DFT results

DFT-LDA predicts that a (100) slab of orthorhombic HfNiGe2 [Pmn21] (d_slab = 3.9 Å) (remark: doubtful: it includes the strain energy of another functional's geometry) has a surface energy σ of 1.6 J m⁻². HSE predicts that the (010) surface of Cu2CdGeS3Se [Cm] (7.8 Å film) has a surface energy σ of 0.5 J m⁻². optB88-vdW gives the (100) surface of Sc3SnO [P4/mbm] (6.2 Å film) (remark: doubtful: it includes the strain energy of another functional's geometry) a surface energy σ of 1.5 J m⁻². HSE predicts that the (10-10) surface of Ag3Te [P63/mmc] (10.7 Å film) (remark: doubtful: it includes the strain energy of another functional's geometry) has a surface energy σ of 0.2 J m⁻². r²SCAN+SOC predicts that a (100) slab of tetragonal zirconium monosulfide (ZrS) [P4/nmm] (d_slab = 16.1 Å) has a surface energy σ of 1.3 J m⁻². BEEF-vdW predicts that a (010) slab of orthorhombic NiYb [Pnma] (d_slab = 5.8 Å) (remark: doubtful: it includes the strain energy of another functional's geometry) has a surface energy σ of 1.0 J m⁻². HSE gives a (10-10) slab of trigonal CoPt [P-3m1] (d_slab = 4.6 Å) (remark: doubtful: it includes the strain energy of another functional's geometry) a surface energy σ of 1.8 J m⁻². GGA-PBEsol predicts that the (100) surface of ferruccite (NaBF4) [Cmcm] (3.4 Å film) has a surface energy σ of 0.1 J m⁻². r²SCAN predicts that the (010) surface of AgMnBr3 [C2/m] (12.2 Å film) has a surface energy σ of 0.2 J m⁻². GGA-PBEsol gives a (100) slab of tetragonal La2Cr2CSi2 [I4/mmm] (d_slab = 4.0 Å) a surface energy σ of 1.6 J m⁻². r²SCAN gives a (11-20) slab of rhombohedral Cu6Al [R-3m] (d_slab = 6.5 Å) a surface energy σ of 1.6 J m⁻². HSE predicts that the (100) surface of K2HgGeSe4 [I-42m] (7.9 Å film) has a surface energy σ of 0.2 J m⁻². MS-B86bl predicts that the (101) surface of Hf2Ge [I4/mcm] (6.1 Å film) (remark: doubtful: it includes the strain energy of another functional's geometry) has a surface energy σ of 2.1 J m⁻². rVV10+U predicts that a (10-10) slab of alpha-uranic oxide [P-3m1] (d_slab = 9.8 Å) has a surface energy σ of 0.9 J m⁻². HSE12s gives a (10-10) slab of hexagonal CrRh5 [P-62m] (d_slab = 12.0 Å) (remark: doubtful: it includes the strain energy of another functional's geometry) a surface energy σ of 2.5 J m⁻². GGA-PBEsol predicts that a (110) slab of tetragonal ScSbSe [P4/nmm] (d_slab = 8.0 Å) has a surface energy σ of 0.6 J m⁻². MACE-MPA-0 (machine-learned potential) predicts that a (110) slab of tetragonal Co2Pd2Ni [I4mm] (d_slab = 3.7 Å) has a surface energy σ of 1.9 J m⁻². EAM (force field) gives a (010) slab of orthorhombic Co2PtNi3 [Amm2] (d_slab = 5.1 Å) (remark: doubtful: the cells may differ in a second way, such as a distortion that only some of them made, so their differences needn't come from the stated change) a surface energy σ of 2.4 J m⁻². MACE-MPA-0 (machine-learned potential) predicts that a (100) slab of monoclinic Ca2Ni2Ga3 [C2/m] (d_slab = 4.5 Å) has a surface energy σ of 0.8 J m⁻². SevenNet-l3i5 (machine-learned potential) gives a (110) slab of tetragonal ScV2 [I4/mmm] (d_slab = 6.7 Å) a surface energy σ of 1.6 J m⁻². r²SCAN predicts that the (100) surface of MnFe2Ga [Immm] (8.8 Å film) has a surface energy σ of 1.8 J m⁻². GGA-PBEsol gives a (11-20) slab of rhombohedral ordered BaSe0.5Te0.5 [R-3m] (d_slab = 14.3 Å) a surface energy σ of 0.6 J m⁻². GGA-PBEsol predicts that a (001) slab of monoclinic RhCo [C2/m] (d_slab = 12.9 Å) has a surface energy σ of 2.7 J m⁻². GGA-PBEsol predicts that a (111) slab of cubic Mg2Sc6O [Fm-3m] (d_slab = 10.4 Å) has a surface energy σ of 1.3 J m⁻². r²SCAN predicts that a (11-20) slab of rhombohedral ordered Mg0.25Zn0.75Rh [R-3m] (d_slab = 8.5 Å) has a surface energy σ of 1.8 J m⁻². HISS predicts that a (100) slab of tetragonal Co2Zn2Ga [P4/mbm] (d_slab = 5.9 Å) (remark: doubtful: it includes the strain energy of another functional's geometry) has a surface energy σ of 0.2 J m⁻². HSE predicts that the (10-10) surface of Sc2Pt3Sn [P-3m1] (11.9 Å film) (remark: doubtful: it includes the strain energy of another functional's geometry) has a surface energy σ of 1.2 J m⁻². r²SCAN predicts that a (100) slab of tetragonal NaBeP [P4/nmm] (d_slab = 9.4 Å) has a surface energy σ of 0.6 J m⁻². r²SCAN gives the (001) surface of Hf2N [Pnnm] (9.6 Å film) a surface energy σ of 2.5 J m⁻². DFT-LDA gives a (110) slab of NaCl-type lithium iodide (d_slab = 4.2 Å) (remark: doubtful: it includes the strain energy of another functional's geometry) a surface energy σ of 0.2 J m⁻². r²SCAN predicts that a (110) slab of monoclinic RuBiSb [P21/c] (d_slab = 8.7 Å) has a surface energy σ of 1.2 J m⁻². HSE predicts that a (001) slab of pseudobrookite-type ferrous dititanate (d_slab = 10.0 Å) has a surface energy σ of 1.1 J m⁻².